First-principles data

Zn<sub>9</sub>Ag<sub>2</sub>Sc (space group R-3m) was studied in r2SCAN, where its closest Zn–Zn contact distance equals 2.50 Å, its closest Ag–Zn contact distance equals 2.85 Å and its closest Sc–Zn contact distance equals 2.93 Å.
Cu<sub>5</sub>Te<sub>2</sub>Se<sub>2</sub> (space group C2/m) was studied in r2SCAN, where its ρλ product along the least favorable axis equals 34.5 ×10⁻¹⁶ Ω m².